monoclinic SrCa2LaNiFeNb2O12 (Cc), (100) surface by r2SCAN => surface energy 1.12 J/m²
monoclinic MgAl2Se4 (Pm), (101) surface by r2SCAN+rVV10 (remark: perhaps lowered by a distortion) => surface energy 0.46 J/m²